First-principles data

With r2SCAN+U+rVV10, we obtain for FeGaCl5 (C2/c) a first-neighbor distance r(Ga–Cl) of 2.19 Å and a first-neighbor distance r(Fe–Cl) of 2.38 Å. Calculations on Ca2Cu3AuAs4 (P-4m2, No. 115) with r2SCAN meta-GGA yield a first-neighbor distance r(Cu–As) of 2.35 Å, a first-neighbor distance r(Au–As) of 2.60 Å and a first-neighbor distance r(Ca–As) of 3.16 Å. With r2SCAN+rVV10, we obtain for TlCaSeCl (R3m, No. 160) a first-neighbor distance r(Ca–Cl) of 2.81 Å, a first-neighbor distance r(Ca–Se) of 2.90 Å and a first-neighbor distance r(Tl–Se) of 3.06 Å. Calculations on Y6Zn5 (Immm) with r2SCAN meta-GGA yield a first-neighbor distance r(Y–Zn) of 3.04 Å. With r2SCAN meta-GGA, we obtain for NaRa2NpO6 (Fm-3m, No. 225) a first-neighbor distance r(Np–O) of 2.01 Å, a first-neighbor distance r(Na–O) of 2.33 Å and a first-neighbor distance r(Ra–O) of 3.07 Å. With r2SCAN meta-GGA, we obtain for Sc6TiSe8 (Fm-3m) a first-neighbor distance r(Sc–Se) of 2.71 Å and a first-neighbor distance r(Ti–Se) of 2.71 Å. Calculations on YSc2Zr3N6 (C2/m, No. 12) with r2SCAN meta-GGA yield a first-neighbor distance r(Zr–N) of 2.23 Å, a first-neighbor distance r(Sc–N) of 2.30 Å and a first-neighbor distance r(Y–N) of 2.36 Å. With r2SCAN meta-GGA, we obtain for TaVMoRu (P4mm, No. 99) a first-neighbor distance r(V–Mo) of 2.62 Å, a first-neighbor distance r(V–Ru) of 2.70 Å and a first-neighbor distance r(Ta–Ru) of 2.71 Å. Calculations on C12H12N8NiO (P-1, No. 2) with r2SCAN+rVV10 yield a first-neighbor distance r(O–H) of 0.98 Å, a first-neighbor distance r(C–H) of 1.07 Å, a first-neighbor distance r(C–N) of 1.16 Å, a first-neighbor distance r(N–N) of 1.35 Å, a first-neighbor distance r(Ni–C) of 1.83 Å and a first-neighbor distance r(Ni–N) of 2.05 Å. With r2SCAN meta-GGA, we obtain for Sr2PtSn3 (Cm, No. 8) a first-neighbor distance r(Pt–Sn) of 2.68 Å, a first-neighbor distance r(Sr–Pt) of 3.26 Å and a first-neighbor distance r(Sr–Sn) of 3.33 Å. Calculations on BiInO2 (R-3m, No. 166) with r2SCAN meta-GGA yield a first-neighbor distance r(In–O) of 2.21 Å and a first-neighbor distance r(Bi–O) of 2.38 Å. Calculations on Fe4RuRh15 (P4/mmm, No. 123) with r2SCAN meta-GGA yield a first-neighbor distance r(Fe–Rh) of 2.64 Å, a first-neighbor distance r(Rh–Rh) of 2.67 Å and a first-neighbor distance r(Ru–Rh) of 2.67 Å.